Hf₂NbVN₄ in Cm, No. 8
functional: DFT-r2SCAN
density of states within about 0.4 eV of the Fermi energy: 0.249 states/eV per atom

PuNi₅ in P6/mmm, No. 191, substitutional Co on the Ni site (CoNi) (6-fold site), on 1 of 30 sublattice sites
functional: DFT-PBEsol
remark: doubtful
density of states within about 0.4 eV of the Fermi energy: 1.885 states/eV per atom
spin polarisation near the Fermi level: 71.06 %
M_tot per cell: 17.2 Bohr magnetons
maximum site-projected spin moment: 4.454 Bohr magnetons

Ti₃W₃Al₂ in R32, No. 155, substitutional Cr on the W site (CrW), on 1 of 12 sublattice sites
functional: r2SCAN+SOC
density of states within about 0.4 eV of the Fermi energy: 0.976 states/eV per atom

Au₂Zn₂In in I4/mmm, No. 139, neutral In-site vacancy (VIn), 25-site supercell
functional: r2SCAN+SOC
density of states within about 0.4 eV of the Fermi energy: 0.297 states/eV per atom

TaCr₂ in Fd3̄m, No. 227, substitutional Pb on the Cr site (PbCr), on 1 of 16 sublattice sites
functional: AM05
density of states within about 0.4 eV of the Fermi energy: 0.943 states/eV per atom

Ta₃Nb₅N₆ in Amm2, No. 38
functional: TM
density of states within about 0.4 eV of the Fermi energy: 0.368 states/eV per atom

CuNi₅Te₈ in I4̄m2, No. 119, substitutional Mg on the Ni site (MgNi) (4-fold site), on 1 of 10 sublattice sites
functional: DFT-HSE06
density of states within about 0.4 eV of the Fermi energy: 0.492 states/eV per atom

ZnIn₅Te₈ in C2, No. 5, neutral Te-site vacancy (VTe) (site 2 of 4), 28-site supercell
functional: DFT (LDA)
density of states within about 0.4 eV of the Fermi energy: 0.111 states/eV per atom

Ba₂TiRuO₆ in Fm3̄m, No. 225, neutral Ru on the Ti site (RuTi), 40-site supercell
functional: vdW-DF3-opt1
density of states within about 0.4 eV of the Fermi energy: 0.608 states/eV per atom

PtPd₂Ni₅ in Pmm2, No. 25, neutral Pd on the Pt site (PdPt), 32-site supercell
functional: r2SCAN+rVV10
remark: doubtful: the cells may be in different spin or electronic states, so their differences needn't come from the stated change
density of states within about 0.4 eV of the Fermi energy: 1.061 states/eV per atom
spin polarisation near the Fermi level: -70.24 %
M_tot per cell: 20.72 Bohr magnetons

La2BiO2 in I4/mmm, Ti substituting for La, 1 in 10
functional: DFT-PBEsol
density of states within about 0.4 eV of the Fermi energy: 0.249 states/eV per atom

Hf2Zn in I4/mmm
functional: AM05
density of states within about 0.4 eV of the Fermi energy: 0.732 states/eV per atom

Ag₂Zn₂InGa in Pm, No. 6
functional: HSE03
density of states within about 0.4 eV of the Fermi energy: 0.297 states/eV per atom
ΔH_mix relative to AgZnGa (P3m1) and AgZnIn (P3m1): 4.295 meV/atom

Pt₄Au₈GaSn₁₁ in C2, No. 5
functional: r2SCAN+SOC
density of states within about 0.4 eV of the Fermi energy: 0.370 states/eV per atom

Ca3Pt2Rh2Ge4 in C2/m, Sn substituting for Ge (3-fold site), 1 in 12
functional: DFT-HSE06
density of states within about 0.4 eV of the Fermi energy: 0.311 states/eV per atom

Ca3HfPd4 in P4/mmm, neutral Pd vacancy (8-fold site), 32-atom cell
functional: OFR2
remark: doubtful
density of states within about 0.4 eV of the Fermi energy: 0.513 states/eV per atom

Hf2TaSe3Te3 in P3m1
functional: r2SCAN+D3(BJ)
density of states within about 0.4 eV of the Fermi energy: 0.336 states/eV per atom

SrMo6S8 in R-3, Br substituting for S (3-fold site), 1 in 16
functional: r2SCAN+SOC
density of states within about 0.4 eV of the Fermi energy: 0.442 states/eV per atom

Pd₄Ni₅ in I4/mmm, No. 139
functional: DFT-r2SCAN
density of states within about 0.4 eV of the Fermi energy: 1.078 states/eV per atom
spin polarisation near the Fermi level: -74.68 %
maximum site-projected spin moment: 0.956 Bohr magnetons

LaNi₆Ge₄ in P6̄m2, No. 187, neutral N interstitial (Nᵢ), 33-site supercell
functional: DFT-HSE06
density of states within about 0.4 eV of the Fermi energy: 0.398 states/eV per atom

MgPt₂In in I4/mmm, No. 139, neutral Pt on the Mg site (PtMg), 32-site supercell
functional: OFR2
density of states within about 0.4 eV of the Fermi energy: 0.289 states/eV per atom

Pt₃Ag₅ in R3̄m, No. 166, neutral H interstitial (Hᵢ), 32-site supercell
functional: DFT-PBEsol
density of states within about 0.4 eV of the Fermi energy: 0.396 states/eV per atom

TiMo₂SiC₄ in P3m1, No. 156, neutral Ti-site vacancy (VTi), 32-site supercell
functional: r2SCAN+D3(BJ)-ATM
density of states within about 0.4 eV of the Fermi energy: 0.297 states/eV per atom

Mg₂HfIn in P4/mmm, No. 123
functional: N12
density of states within about 0.4 eV of the Fermi energy: 0.438 states/eV per atom